Computed values

[r2SCAN] Ti5P3O (P63/mcm, hexagonal): 450 nm reflectance = 44 %, 550 nm reflectance = 55 %, 633 nm reflectance = 62 %, 650 nm reflectance = 63 %
[r2SCAN] Cu5Rh (Cmmm, orthorhombic): 450 nm reflectance = 59 %, 550 nm reflectance = 63 %, 633 nm reflectance = 67 %, 650 nm reflectance = 67 %
[r2SCAN] FeTaP (Pnma, orthorhombic): 450 nm reflectance = 53 %, 550 nm reflectance = 54 %, 633 nm reflectance = 57 %, 650 nm reflectance = 57 %
[r2SCAN] Ir4LaBaGe4 (P4/mmm, tetragonal): 450 nm reflectance = 44 %, 550 nm reflectance = 40 %, 633 nm reflectance = 44 %, 650 nm reflectance = 45 %
[r2SCAN] La3YSn12 (P4/mmm): 450 nm reflectance = 68 %, 550 nm reflectance = 72 %, 633 nm reflectance = 71 %, 650 nm reflectance = 71 %
[r2SCAN] LiCuZn6 (Pmm2): 450 nm reflectance = 72 %, 550 nm reflectance = 64 %, 633 nm reflectance = 52 %, 650 nm reflectance = 50 %
[r2SCAN] AlIrNiNb (I-4m2, tetragonal): 450 nm reflectance = 50 %, 550 nm reflectance = 54 %, 633 nm reflectance = 59 %, 650 nm reflectance = 60 %
[r2SCAN] SnGa2AgSr (Imm2, orthorhombic): 450 nm reflectance = 56 %, 550 nm reflectance = 60 %, 633 nm reflectance = 56 %, 650 nm reflectance = 55 %
[r2SCAN] Au5Sr6Sb (Immm, orthorhombic): 450 nm reflectance = 31 %, 550 nm reflectance = 48 %, 633 nm reflectance = 49 %, 650 nm reflectance = 49 %
[r2SCAN] Ga2Zn2ScSr (P-3m1, trigonal): 450 nm reflectance = 50 %, 550 nm reflectance = 50 %, 633 nm reflectance = 57 %, 650 nm reflectance = 57 %
[r2SCAN] MnMoSc2 (P4mm, tetragonal): 450 nm reflectance = 50 %, 550 nm reflectance = 52 %, 633 nm reflectance = 53 %, 650 nm reflectance = 54 %
[r2SCAN] Mg5Si3 (P4/ncc, tetragonal): 450 nm reflectance = 64 %, 550 nm reflectance = 55 %, 633 nm reflectance = 56 %, 650 nm reflectance = 56 %